First-principles data

Calculations on p-type conduction in CsMgH3 (R-3m) with HSE06 + spin-orbit coupling yield a thermopower at 900 K for a doping level of 1e+18 cm⁻³ of 763 uV/K, a thermopower at 900 K for a doping level of 1e+19 cm⁻³ of 564 uV/K, a thermopower at 900 K for a doping level of 1e+20 cm⁻³ of 366 uV/K and a thermopower at 900 K for a doping level of 1e+21 cm⁻³ of 172 uV/K. Calculations on p-type conduction in SnSe2 (tin diselenide) (Fd-3m) with HSE06 + spin-orbit coupling yield a thermopower at 900 K for a doping level of 1e+18 cm⁻³ of 41 uV/K, a thermopower at 900 K for a doping level of 1e+19 cm⁻³ of 574 uV/K, a thermopower at 900 K for a doping level of 1e+20 cm⁻³ of 411 uV/K and a thermopower at 900 K for a doping level of 1e+21 cm⁻³ of 215 uV/K.